ordered Zn0.5Cd0.5Al2Se4 in C2, monoclinic by r²SCAN => energy of mixing from CdAl2Se4 and ZnAl2Se4 in the I-4 structure 5.108 meV/atom